Calculated properties

LiAgInCl3 [Imm2, No. 44] was studied in WC (remark: doubtful: it includes the strain energy of another functional's geometry), where its energy of mixing from Li2InCl3 and Ag2InCl3 in the Immm structure equals 9.853 meV/atom.